Calculated properties

According to HSE06 (relaxed in HSE06), F_O in low-density a-InGaZnO4 (5.24 g/cm³) (at an O site with original bond lengths of 1.81 and 1.86 Å (Ga–O) and 2.00 Å (Zn–O)) (remark: a learned potential made the glass; not checked against measurements; one site in one model) has a Fermi level, counted upwards from the conduction band minimum, at which the ion takes two electrons and parts into a neutral O vacancy and a distant ion (charge +1) of 0.37 eV.